- PtGe2/Si(001): r2SCAN with HSE06 band edges electron barrier 0.720 eV, hole barrier 0.399 eV
- film of W(110) (Im-3m) on BaHfN2(001) (P4/nmm): r2SCAN+rVV10 with HSE06 band edges (remark: this method failed a lab check: a barrier's change between two metals on one substrate) electron barrier 1.78 eV, hole barrier 0.359 eV
- film of Ta2C(0001) (P-3m1) on LiF(100) (Fm-3m), fit 2: r2SCAN+rVV10 with HSE06 band edges (remark: this method failed a lab check: a barrier's change between two metals on one substrate) electron barrier 4.95 eV, hole barrier 6.90 eV
- film of Co2Si(001) (Pnma) on BaMg2Sb2(10-11) (P-3m1): r2SCAN+rVV10 with HSE06 band edges (remark: this method failed a lab check: a barrier's change between two metals on one substrate) electron barrier 0.631 eV, hole barrier 0.535 eV
- film of Mo(100) (Im-3m) on BaNiO3(10-10) (P63/mmc): r2SCAN+rVV10 with HSE06 band edges (remark: this method failed a lab check: a barrier's change between two metals on one substrate) electron barrier 0.436 eV, hole barrier 2.76 eV
- Fd-3m ZrMo2(110) on Pbcn BiVO4(010): r2SCAN+rVV10 with HSE06 band edges (remark: this method failed a lab check: a barrier's change between two metals on one substrate) electron barrier 0.314 eV, hole barrier 3.24 eV
- Pm-3m Ti3InN(100) on F-43m GaSb(110): r2SCAN+rVV10 with HSE06 band edges (remark: this method failed a lab check: a barrier's change between two metals on one substrate) electron barrier 0.522 eV, hole barrier 0.0919 eV
- Pm-3m RuAl(110) on R3c BiAlO3(11-20): r2SCAN+rVV10 with HSE06 band edges (remark: this method failed a lab check: a barrier's change between two metals on one substrate) electron barrier 1.13 eV, hole barrier 2.55 eV